Computed values

interfacial diffusion of Cl at the Mo(110)/TaN(0001) coincidence interface with Ta-terminated WC-type TaN (15:14 surface unit cells, twist angle 0.4°, in-plane strain in TaN of 1.4% and -0.7%) was studied in PBEsol (remark: the same calculation in r2SCAN missed its lab check; an idealized interface), where its energy of the substitutional Cl above the most stable state of Cl there equals 0.00 eV and its energy of the Cl interstitial or interstitialcy above the most stable state of Cl there equals 0.58 eV.